First-principles data

Compound, Symmetry, Method, States at the Fermi level [per eV per atom]
tetragonal AlCuMn2, No. 99, r²SCAN, 0.41
orthorhombic Zn3Rh2Y, No. 63, r²SCAN, 0.44